ZrNb3C4 (R-3m) was studied in DFT (PBE), where its volume equals 11.7 Å³/atom. Ge2 N4 Si1 (No. 9) was studied in B3LYP, where its calculated band gap equals 4.36 eV.